Simulation summary

[optB88-vdW//rev-vdW-DF2] N2O* → NO* + N* on Ir(111) precovered with 2.9 PF3/nm², supercell area of 1.03 nm² (remark: not checked against measurements): surface reaction energy ΔE, each adsorbate in its own cell = -1.08 eV
[HSE06-D3(BJ)//r2SCAN+rVV10 with a ωB97M-V cluster correction] β-Si3N4(0001) with respective NH2 and NH surface densities of 6.0 and 6.0 nm⁻², reaction N-Al(NH2)(OiPr)* + NH3 → N-Al(NH2)2* + iPrOH (co-reactant's ligand exchange; following N-H* + AlMe2(OiPr) → N-AlMe(OiPr)* + CH4 and then N-AlMe(OiPr)* + NH3 → N-Al(NH2)(OiPr)* + CH4; the grafted Al is bonded to one N and two NH2 of the surface), cell area 1.50 nm² (remark: not checked against measurements): energy of the separated products relative to the separated reactants = 1.02 eV, ΔE (separated reactants → adsorbed products, before desorption) = 0.35 eV, desorption energy of the gas-phase product = 0.67 eV
[r2SCAN+rVV10//rev-vdW-DF2] reaction HI* → H* + I* on Rh(111) precovered with 1.9 (Cp) per nm², supercell area of 1.57 nm² (remark: not checked against measurements; the slab's lower magnetic state isn't used): surface reaction energy ΔE, each adsorbate in its own cell = -2.32 eV
[optB88-vdW//rev-vdW-DF2] reaction TaH3(NH3)Cp2* → TaH2(NH3)Cp2* + H* on N-terminated ε-TaN(10-11) (remark: this method puts whole depositions too far uphill; an adsorbate's ring lies on the surface, and has nearly left its metal): surface reaction energy ΔE, each adsorbate in its own cell = -1.43 eV
[r2SCAN+rVV10] dried amorphous SiO2, with strained, exposed Si and 1.4 free OH per nm², reaction O-H* + Si2Cl6 → O-Si(SiCl3)Cl2* + HCl (first ligand exchange; SiCl3 = trichlorosilyl), cell area 1.45 nm² (remark: not checked against measurements; one patch of a glass that a learned potential made): energy of the separated products relative to the separated reactants = -0.76 eV, ΔE (separated reactants → adsorbed products, before desorption) = -0.55 eV
[PBE0-D3(BJ) on r2SCAN+rVV10 geometries] ZnSnO3 in the amorphous state, reaction Zn-O + H2O → Zn-OH + H-O of one molecule with one Zn-O bond, at a representative 2.06 Å Zn–O bond, with the attacked Zn coordinated by 5 O, and the leaving O by 2 Sn and 2 Zn at 104°, 109° and 110° to that bond (remark: the same calculation in r2SCAN+rVV10 missed its lab check on reaction energies; a learned potential made the glass; other bonds change too; the search is unsure in glasses with a metal; the energy may include a settling of the glass): energy of the product minus that of the free molecule plus the empty glass = 1.17 eV
[r2SCAN+rVV10//rev-vdW-DF2] the reaction CoCl2* → CoCl* + Cl* on Si-terminated CoSi2(111) precovered with 9.0 Cl per nm², 1.12 nm² cell (remark: this method puts whole depositions too far uphill; the surface itself rearranges; the layer rearranges into a higher form than its reference, and a lower one may exist; an adsorbed state may be short-lived; may include a further rebuilding of the surface): surface reaction energy ΔE, each adsorbate in its own cell = -0.37 eV
[r2SCAN+rVV10] amorphous Si2N2O with 1.7 NH2, 3.4 OH and 3.4 NH per nm², etch step (*N)(*O)2SiF + HCl(g) → (*O)2SiClF···*NH (HCl adding across the Si-N back bond), at the Si that starts bonded to F at 1.59, O at 1.62, O at 1.62 and N at 1.70 Å, 1.18 nm² cell (remark: not checked against measurements; one patch of a glass that a learned potential made; one site of one small amorphous model; the surface is metastable, as it has a lower form): relative energy of the product at the best site found (separated reactants as zero) = -0.32 eV
[rev-vdW-DF2] reaction AlCpCl* → AlCl* + (Cp)* on Al/Ru-terminated RuAl(110) (remark: this method puts whole depositions too far uphill; an adsorbate's ring lies on the surface, and has nearly left its metal): surface reaction energy ΔE, each adsorbate in its own cell = -0.31 eV
[RPBE//rev-vdW-DF2] CH3C(CH3)NCCH3* → CH3C(CH3)N* + CH3C* on Al-terminated NiAl(100) (remark: not checked against measurements): surface reaction energy ΔE, each adsorbate in its own cell = -1.37 eV
[r2SCAN+rVV10] bare tetragonal W2N(001), of the β-Mo2N type, etch step HCl(g) → Cl (on 1 W) + H (on 1 W) (HCl splitting its H-Cl bond, starting over W and N), 1.46 nm² supercell (remark: not checked against measurements; the surface is metastable, as it has a lower form): reaction energy from the separated reactants to the product = -2.85 eV
[RPBE//r2SCAN+rVV10] otherwise clean AlN(10-10), reaction Mg(C5H5)2(g) + NH2* → NH(MgC5H5)* + C5H6(g) (exchange with a surface group; the two bonds swap partners) at a surface Al atom, a neighbouring N bears H, 1.23 nm² cell (remark: not checked against measurements): overall reaction energy, from separated reactants to separated products = 1.29 eV, reaction energy ΔE, separated reactants → adsorbed products (before desorption) = 1.16 eV, desorption energy of the gaseous product = 0.14 eV
[optB88-vdW//rev-vdW-DF2] surface reaction AlCl2* → AlCl* + Cl* on aluminum-terminated D023-ZrAl3(110) (remark: this method puts whole depositions too far uphill): surface reaction energy ΔE, each adsorbate in its own cell = 0.12 eV
[rev-vdW-DF2//r2SCAN+rVV10] Si0.5Ge0.5(100)-(2×1), with one F on each dimer atom, etch step (*Ge)(*GeF)(*Si)SiF + F(g) → (*Ge)(*GeF)SiF2 + *Si• (F• breaking the Si-Si back bond), at a site where one Si atom starts bonded to F at 1.59, Si at 2.36, Ge at 2.39, Ge at 2.47 Å, 1.22 nm² cell (remark: not checked against measurements; a structure isn't fully relaxed; its electronic state is in doubt; one random arrangement of the alloy): reaction energy from the separated reactants to the product = -3.99 eV
[rev-vdW-DF2] the reaction CCHCHO* → CCHCO* + H* on Pt(111) (remark: not checked against measurements): surface reaction energy ΔE, each adsorbate in its own cell = -0.35 eV
[optB88-vdW//rev-vdW-DF2] SiHCl3* dissociation to SiHCl2* + Cl* on the Ni/Si termination of NiSi(111), Cl-precovered at 6.9 nm⁻², supercell area of 1.16 nm² (remark: not checked against measurements; the layer rearranges into a higher form than its reference, and a lower one may exist): surface reaction energy ΔE, each adsorbate in its own cell = 0.41 eV